DFT-PBEsol gives Hf6Al2CN [C2/m, #12] a formation energy of -0.83 eV/atom.
DFT-PBE predicts that V_W^{0} (next to 10 Si) in W3GeSi5 [Cm, #8] (27-atom cell) has a density of states within about 0.4 eV of the Fermi level of 0.168 states/eV per atom.
DFT-PBEsol gives ordered In0.25Al0.75As0.5P0.5 [C2, #5] a highest zone-centre vibration of the computed cell of 428.8 cm⁻¹ and an energy of mixing from InAl3P4 and InAl3As4 in the I-42m structure of 2.728 meV/atom.
DFT-PBE predicts that Si_As in thallous arsenate (Tl3AsO4) [P6_3, #173] (1 in 4) (remark: doubtful) has a substitution energy of -2.85 eV.